DFT results

Ni2IrAu (P4/mmm)
functional: DFT (r2SCAN)
average volume of nickel atoms by Bader partitioning: 10.2 Å³
average volume of iridium atoms by Bader partitioning: 15.8 Å³
average volume of gold atoms by Bader partitioning: 17.0 Å³

Ca₂Mg₂Pd₁₅ (R3̄m)
functional: DFT (r2SCAN)
average volume of calcium atoms by Bader partitioning: 13.9 Å³
average volume of magnesium atoms by Bader partitioning: 6.2 Å³
average volume of palladium atoms by Bader partitioning: 19.0 Å³

Sc₈CP₃S₄ (R3̄m)
functional: DFT (r2SCAN)
average volume of scandium atoms by Bader partitioning: 10.4 Å³
average volume of carbon atoms by Bader partitioning: 19.9 Å³
average volume of phosphorus atoms by Bader partitioning: 25.8 Å³
average volume of sulfur atoms by Bader partitioning: 25.1 Å³

Sc₄CTe₂S (P2/m)
functional: DFT (r2SCAN)
average volume of scandium atoms by Bader partitioning: 11.2 Å³
average volume of carbon atoms by Bader partitioning: 20.6 Å³
average volume of tellurium atoms by Bader partitioning: 34.3 Å³
average volume of sulfur atoms by Bader partitioning: 25.5 Å³